DFT results

monoclinic ZrO2, complex of a Cl substitutional on O and a Ta substitutional on Zr, charge -2, on the O site with 3 Zr at 2.05 to 2.16 Å, atom: Cl with 3 Zr at 2.44 to 3.31 Å, 1 Ta at 2.46 Å and 8 O at 2.66 to 3.13 Å, part of the defect by HSE06 ΔSCF on r²SCAN geometries (remark: such values missed their lab check, which had only other elements) -> Cl 2p core-level binding energy shift relative to substitutional Cl on the O site in charge state +1 -0.96 eV
zinc-blende ZnS in F-43m, Cl on S's site next to a vacancy of S, charge +1, atom: Cl with 4 Zn at 2.50 to 2.85 Å, part of the defect by HSE06 ΔSCF on r²SCAN geometries (remark: such values missed their lab check, which had only other elements) -> Cl 2p core-level binding energy shift relative to substitutional Cl on the S site in charge state +1 -0.27 eV
4H-SiC in P63mc, Be on Si's site next to Cl on C's site, 4H polytype, charge +1, on the C site with 4 Si at 1.89 Å and the Si site with 4 C at 1.89 to 1.90 Å, atom: Cl with 1 Be at 2.25 Å and 3 Si at 2.25 to 2.30 Å, part of the defect by HSE06 ΔSCF on r²SCAN geometries (remark: such values missed their lab check, which had only other elements) -> Cl 2p core-level binding energy shift relative to substitutional Cl on the C site in charge state +3 -1.05 eV
beta-Ga2O3 in C2/m, complex of a Cl substitutional on O and a Zn substitutional on Ga, charge 0, on the O site with 3 Ga at 1.84 to 1.94 Å and the Ga site with 4 O at 1.84 to 1.87 Å, atom: Cl with 2 Ga at 2.34 to 2.35 Å, 1 Zn at 2.35 Å and 5 O at 2.87 to 2.90 Å, part of the defect by HSE06 ΔSCF on r²SCAN geometries (remark: such values missed their lab check, which had only other elements) -> Cl 2p core-level binding energy shift relative to substitutional Cl on the O site in charge state +1 -0.75 eV